Calculated properties

t-Hf0.5Zr0.5O2:Ga (P42/nmc) with 18.8% Ga on the cation sublattice and 4.69% charge-compensating V_O on the O sublattice, stress-free, one quasi-random Hf13Zr13Ga6O61 cell by DFT (LDA) (remark: the same calculation in r2SCAN+rVV10 missed its lab check; the tetragonal cell is distorted, and is tetragonal only on average) => direction-averaged clamped-strain static permittivity 24.9, smallest principal value of ε_r^S (static) 19.4, intermediate principal static dielectric constant at constant strain 26.9, maximum principal static dielectric constant, strain-clamped 28.6
the reaction MoO(Cp)* → MoO* + (Cp)* on Mo(111) by harmonic transition-state theory on r²SCAN+rVV10//rev-vdW-DF2 (remark: the same calculation in rev-vdW-DF2 missed its lab check on barriers) => log10(k_f/s⁻¹) at 200 °C 7.1, log10(k_f/s⁻¹) at 300 °C 8.1, log10(k_f/s⁻¹) at 400 °C 8.9, log10 of the site-normalized backward rate constant in s⁻¹ at unit coverages, 300 °C 8.7
conversion of surface-bound Al(CH3)2 and WOF4 into surface-bound Al(CH3)2F and WOF3 on W(110) by optB88-vdW//rev-vdW-DF2 (remark: this method puts whole depositions too far uphill; a bond is so stretched that an adsorbate may be little more than its pieces) => Δ_rE for separately adsorbed species -1.22 eV
silicon-rich hydrogenated amorphous silicon nitride (SiN:H) with 13% H (modelled as Si52N56H16), reaction Si-Si + H2O → Si-OH + H-Si of one molecule with one Si-Si bond, at one 2.26 Å bond picked for a low transition state, with the attacked Si bonded to 3 N and 1 Si, and the leaving Si to 3 N and 1 Si at angles of 96°, 109° and 122° to the bond by rev-vdW-DF2 on r²SCAN+rVV10 geometries (remark: barely checked against measurements; the glass is a bond-switching model; probably about 0.2 eV too low, to judge by coupled cluster on molecules; the highest of 2 saddles) => E(TS) − E(free molecule) − E(empty glass) 0.83 eV, activation energy relative to the molecule's lowest-energy state next to the bond 1.36 eV
amorphous InGaZnO_x (In/Ga/Zn molar ratio 4/1/1), O atom (of a hydroxyl; neighbours Ga at 2.00 Å (which has 6 O), In at 2.18 Å (6 O), In at 2.51 Å (6 O); H at 0.993 Å; 0.99 Å from the defect) at interstitial H (charge +1; as a hydroxyl; nearest metals Ga at 2.4 Å, In at 2.6 Å, In at 2.6 Å, In at 2.9 Å and Ga at 3.2 Å), 1 eV broadening, energy scale calibrated to ZnO's measured peak by r²SCAN with half a core hole (remark: such values missed their lab check; a learned potential made the glass) => oxygen K-edge XAS onset (0.25 Mb cross-section threshold) 533.56 eV, O K-edge absorption centroid position in the 528–548 eV window 540.23 eV, energy position of peak 1 of 2 in the O K-edge X-ray absorption near-edge structure 536.0 eV, energy position of oxygen K-edge XANES peak 2 of 2 540.6 eV
SrO-terminated tetragonal SrTiO3(001), hydroxylated with 3.3 two-Sr-bridging OH and 3.3 lattice OH per nm², with SiH4 adsorbed, coverage 0.83 per nm², intact by r²SCAN+rVV10 (remark: the real surface's reconstruction is left out; the surface is metastable, as it has a lower form) => E_def,surf 0.82 eV, adsorbate strain energy (distortion/interaction analysis) 2.11 eV, interaction term of the adsorption energy, with adsorbate and surface in their deformed geometries -4.18 eV, adsorption energy contribution from nonlocal vdW correlation -0.25 eV, change in zero-point vibrational energy on adsorption 0.11 eV, highest-frequency harmonic mode of the adsorbate 1969 cm^-1
an isolated pair of neutral Au and Hg atoms, lowest electronic state found, spin-unrestricted by scalar-relativistic r²SCAN => mean-square total spin ⟨S²⟩ at a distance of 1.6 Å 0.76, mean-square total spin ⟨S²⟩ at a distance of 1.8 Å 0.76, mean-square total spin ⟨S²⟩ at a distance of 2 Å 0.76, mean-square total spin ⟨S²⟩ at a distance of 2.2 Å 0.76, mean-square total spin ⟨S²⟩ at a distance of 2.4 Å 0.76, mean-square total spin ⟨S²⟩ at a distance of 2.6 Å 0.76
InGaZnO4 (amorphous), O atom (bonded to 2 In and 1 Zn; 3.71 Å from the defect) at an O vacancy (charge 0; the missing O was bonded to 2 In and 1 Zn; nearest metals In at 1.7 Å, In at 2.0 Å, Zn at 2.6 Å, Ga at 3.4 Å and Ga at 3.7 Å) by DFT (r2SCAN) (remark: not checked against measurements; a learned potential made the glass; with the core hole its sign may differ) => O 1s binding energy shift in the initial-state approximation, relative to the O mean in the pristine film -0.35 eV, initial-state O 1s core-level binding energy shift relative to the same atom in the defect-free structure -0.09 eV
one added water molecule (whole or as two hydroxyls) in amorphous In-Ga-Zn oxide (In:Ga:Zn = 2:3:1), at a site beside a void where it rests at charge 0 as two hydroxyls, with O bonded to Ga at 1.93 Å, In at 2.21 Å, and O bonded to Zn at 2.04 Å, In at 2.19 Å, Fermi level at the conduction band minimum, against water vapour by HISS (remark: a learned potential made the glass; not checked against measurements, and a related check on crystals missed; without dispersion; one site in one model) => defect formation energy E^f[X^q] for q = 0 -1.76 eV
Sc in place of Al paired with a vacancy of N at the 180° domain wall on (21-30) in wurtzite AlN, an IDB* with a kink every 2½ cells, whose step moves those kinks, charge +1, defect at (0.333, 0.667, 0) and (0.333, 0.667, -0.5) of the non-polar parent's cell, one defect per 82 Å² of wall by r²SCAN on r²SCAN+rVV10 geometries (remark: not checked against measurements; uncorrected for its images' field, which can attract the wall) => energy barrier for the domain wall to step through the defect in the easier direction 0.594 eV, harder-direction activation barrier for a domain-wall step across the defect 0.634 eV, overall activation energy for the domain wall to cross the defect, easier direction 1.357 eV, overall activation energy for the domain wall to cross the defect, harder direction 1.499 eV
Σ9 (111)/(-1-15)[1-10] asymmetric tilt grain boundary in rock-salt TiC by r²SCAN + Landauer transport (remark: this method missed its lab check on pure metals' clean boundaries) => resistance-area product 19.8 fΩ m², average reflection probability R for electrons incident from the (111) grain 86.9 %, average reflection probability R for electrons incident from the (-1-15) grain 86.1 %, Landauer–Büttiker conductance per unit area 0.04372 ×10¹⁵ S/m²
cubic rhenium trioxide by RPBE + Boltzmann transport with electron-phonon scattering (remark: the same calculation in r2SCAN missed its lab check) => phonon-limited electrical resistivity at 295 K 6.16 μΩ cm, λ_mfp at 295 K, from ρλ/ρ_e-ph 21.5 nm
SiMe3(NMe2) adsorbed on β-Si3N4(0001) with 6.0 NH2 and 6.0 NH per nm², coverage 0.67 per nm², intact by r²SCAN+rVV10 => E_def,surf 0.01 eV, adsorbate strain energy (distortion/interaction analysis) 0.01 eV, interaction term of the adsorption energy, with adsorbate and surface in their deformed geometries -0.56 eV, adsorption energy contribution from nonlocal vdW correlation -0.34 eV
isolated neutral Ar–As atom pair, lowest electronic state found, relative to the separate atoms by scalar-relativistic PBE0 (remark: not checked against measurements) => E_int at R = 0.5 Å 1154.0 eV, E_int at R = 0.6 Å 631.9 eV, E_int at R = 0.7 Å 377.6 eV, E_int at R = 0.8 Å 242.7 eV, E_int at R = 0.9 Å 161.8 eV, E_int at R = 1 Å 109.0 eV
the reaction MoO2I2* → MoO2I* + I* on Si-terminated Mo3Si(110) by harmonic transition-state theory on r²SCAN+rVV10//rev-vdW-DF2 (remark: the same calculation in rev-vdW-DF2 missed its lab check on barriers; it probably has a faster way to split) => log10(k_f/s⁻¹) at 200 °C 6.6, log10(k_f/s⁻¹) at 300 °C 7.8, log10(k_f/s⁻¹) at 400 °C 8.6, log10 of the site-normalized backward rate constant in s⁻¹ at unit coverages, 300 °C 8.3, log10 of the reaction probability per gas-surface collision at 300 °C 0.0
Ru(CH3C(CH)C(CH2)CH3)* → Ru* + CH3C(CH)C(CH2)CH3* on Ru(10-15) by rev-vdW-DF2 (remark: this method puts whole depositions too far uphill) => Δ_rE for separately adsorbed species 0.10 eV